## interstitial O near the interface of amorphous HfO2 on amorphous SiO2, 4.0 Å into the amorphous SiO2 from interface 1, bonded to 2 O at charge +2, bonded to 3 Hf at charge -2
HSE06 results
remark: one site in one model; the defect moves or rebonds away from this site; its depth differs with its charge
net magnetic moment (spin only) in charge state -1: 1 Bohr magnetons
distance from the O atom to its nearest bonded neighbor, Hf, in the -1 charge state: 2.032 Å
intrinsic atomic orbital charge, O atom, q = -1: -0.76 e
Hirshfeld spin moment of the O atom carrying the most spin, charge state -1: 0.64 Bohr magnetons

## defect complex of an oxygen vacancy and an added hydrogen atom near the a-SiO2/a-InGaZnO4 heterointerface, a-SiO2 side of interface 2, d = 1.5 Å
HSE06 results
remark: one site in one model; the passivant doesn't stay bonded at the defect
net magnetic moment (spin only) in charge state +3: 0.00 Bohr magnetons
distance from the H atom to its nearest bonded neighbor, O, in the +3 charge state: 0.978 Å
intrinsic atomic orbital charge, H atom, q = +3: 0.40 e

## interstitial carbon close to the interface of SiO2 with the (1-100) face of 4H-SiC, 1.0 Å into the amorphous SiO2 from interface 2, bonded to 1 C + 1 O at charge +2, bonded to 1 C + 1 O + 1 Si at charge -2
HSE06 results
remark: one site in one model; the defect moves or rebonds away from this site
net magnetic moment (spin only) in charge state 0: 0.00 Bohr magnetons
distance from the C atom to its nearest bonded neighbor, O, in the 0 charge state: 1.218 Å
intrinsic atomic orbital charge, C atom, q = 0: 0.58 e

## O_i near the SiO2/Si(001) interface in model 2, 1.5 Å into the Si from interface 1, bonded to 2 Si at charge 0
HSE06 results
remark: one site in one model
net magnetic moment (spin only) in charge state 0: 0.00 Bohr magnetons
distance from the O atom to its nearest bonded neighbor, Si, in the 0 charge state: 1.620 Å
intrinsic atomic orbital charge, O atom, q = 0: -0.91 e

## O interstitial near the Al2O3/GaN(0001) interface, 5.4 Å into the GaN from interface 2, the N face, (000-1), of GaN against Al2O3, bonded to 4 Ga at charge +2, bonded to 2 Ga + 1 N at charge 0
HSE06 results
remark: one site in one model; the defect moves or rebonds away from this site
net magnetic moment (spin only) in charge state +1: 1 Bohr magnetons
distance from the O atom to its nearest bonded neighbor, Ga, in the +1 charge state: 2.001 Å
intrinsic atomic orbital charge, O atom, q = +1: -0.70 e
Hirshfeld spin moment of the N atom carrying the most spin, charge state +1: 0.53 Bohr magnetons

## one F atom on free-standing graphene with a 55-77 Stone-Wales defect, at the penetration transition state
RPBE-D3(0) on r2SCAN+rVV10 geometries results
remark: bonds of the sheet break open
net spin magnetic moment μ_s: 0.99 Bohr magnetons

## Se replacing one S atom in isolated 1L puckered GeS
HSE06 results
remark: such sites, shapes and spins missed their lab check
M_tot (spin only, q = 0): 0.0 Bohr magnetons
nearest-neighbor distance of the Se atom (to Ge) in the 0 charge state: 2.54 Å
Bader charge on Se (q = 0): -0.73 e
M_tot (spin only, q = -1): 1 Bohr magnetons
nearest-neighbor distance of the Se atom (to Ge) in the -1 charge state: 2.49 Å
Bader charge on Se (q = -1): -0.75 e

## H-decorated V_O near the interface of SiO2 on Si0.75Ge0.25(110) strained to match Si, a-SiO2 side of interface 1, d = 0.3 Å
HSE06 results
remark: one site in one model
net magnetic moment (spin only) in charge state 0: 1 Bohr magnetons
distance from the H atom to its nearest bonded neighbor, Si, in the 0 charge state: 1.481 Å
intrinsic atomic orbital charge, H atom, q = 0: -0.21 e
Hirshfeld spin moment of the Si atom carrying the most spin, charge state 0: 0.51 Bohr magnetons

## substitutional Fe on an In site near the amorphous HfO2/amorphous In3GaZn2O8 interface, z = 0.7 Å into a-In3GaZn2O8 (z = 0 at interface 2), bonding neighbors: 6 O
HSE06 results
remark: one site in one model
net magnetic moment (spin only) in charge state +1: 4 Bohr magnetons
distance from the Fe atom to its nearest bonded neighbor, O, in the +1 charge state: 1.753 Å
intrinsic atomic orbital charge, Fe atom, q = +1: 1.77 e
Hirshfeld spin moment of the Fe atom carrying the most spin, charge state +1: 3.42 Bohr magnetons

## nitrogen interstitial close to the amorphous Al2O3/amorphous InGaZnO4 interface, 1.1 Å into the amorphous InGaZnO4 from interface 1, bonded to 1 Ga + 2 O at charge +3, bonded to 1 Al + 1 Ga + 1 O + 1 Zn at charge -1
HSE06 results
remark: one site in one model
net magnetic moment (spin only) in charge state +2: 1 Bohr magnetons
distance from the N atom to its nearest bonded neighbor, O, in the +2 charge state: 1.132 Å
intrinsic atomic orbital charge, N atom, q = +2: 0.14 e
Hirshfeld spin moment of the N atom carrying the most spin, charge state +2: 0.46 Bohr magnetons

## an O vacancy near the interface of SiO2 on the polar faces of Al0.25Ga0.75N, 1.4 Å into the amorphous SiO2 from interface 1, the metal face, (0001), of Al0.25Ga0.75N against SiO2, at a site bonded to 1 Ga + 2 Si
HSE06 results
remark: one site in one model; the carrier is trapped on other atoms nearby
net magnetic moment (spin only) in charge state +1: 1 Bohr magnetons
d_min(Si-Ga) across the vacancy, q = +1: 4.03 Å
Hirshfeld spin moment of the Ga atom carrying the most spin, charge state +1: 0.55 Bohr magnetons

## an O vacancy with added H near the interface of HfO2 on Si(001), 6.5 Å into the amorphous HfO2 from interface 1, the upper (001) face of Si against HfO2
HSE06 results
remark: one site in one model; the passivant doesn't stay bonded at the defect; its depth differs with its charge
net magnetic moment (spin only) in charge state +3: 0.00 Bohr magnetons
distance from the H atom to its nearest bonded neighbor, O, in the +3 charge state: 0.979 Å
intrinsic atomic orbital charge, H atom, q = +3: 0.37 e

## N dangling bond backed by two Si and one Al, with the N replaced by Se, near the Si3N4/polar Al0.25Ga0.75N interfaces, 1.1 Å into a-Si3N4 from interface 1, where Si3N4 meets the metal-polar (0001) face of Al0.25Ga0.75N
HSE06 results
remark: one site in one model; the defect moves or rebonds away from this site
net magnetic moment (spin only) in charge state +2: 0.00 Bohr magnetons
distance from the Se atom to its nearest bonded neighbor, Si, in the +2 charge state: 2.286 Å
intrinsic atomic orbital charge, Se atom, q = +2: -0.20 e

## interstitial Rh atom in a-SiOₓ (x = 1.5), q = 0, mean over supercells
r2SCAN results
remark: the glass is a bond-switching model
total magnetic moment at the transition state of migration: 1 Bohr magnetons
d_min(Rh–X), X = any atom, migration saddle point: 2.27 Å
transition-state strain energy of the glass matrix for migration: 1.40 eV

## near-interface oxygen vacancy in a-La2O3/a-SiO2, z = 2.4 Å into a-La2O3 (z = 0 at interface 1), bonding neighbors: 3 La
HSE06 results
remark: one site in one model
net magnetic moment (spin only) in charge state 0: 0.00 Bohr magnetons
d_min(La–La) across the vacancy, q = 0: 4.02 Å

## hydrogen interstitial close to the amorphous Y2O3/amorphous SiO2 interface, depth of 3.8 Å in amorphous Y2O3 from interface 1, 1 O neighbor(s) in charge state +2, 3 Y neighbor(s) in charge state -1
HSE06 results
remark: one site in one model
net magnetic moment (spin only) in charge state +1: 0.00 Bohr magnetons
distance from the H atom to its nearest bonded neighbor, O, in the +1 charge state: 1.002 Å
intrinsic atomic orbital charge, H atom, q = +1: 0.34 e